First-principles data

At the r2SCAN level, YHf₂N₃ (P3̄m1) shows a density ρ of 10.87 g/cc, a crystal binding energy relative to isolated atoms of 7.14 eV per atom and a density of states at the Fermi level of 0.24 per eV per atom.
At the r2SCAN level, monoclinic AlNbO₄ shows a density ρ of 4.33 g/cc, an energy above the lowest-energy combination of other phases of -27 meV atom⁻¹ and a crystal binding energy relative to isolated atoms of 6.66 eV per atom.